DFT results

ordered Mg0.5Cd0.5Te in Cm by DFT-PBEsol → computed band gap 1.5 eV
Co8AlB3 in P422 by DFT (r2SCAN) → atomic volume 9 Å^3/atom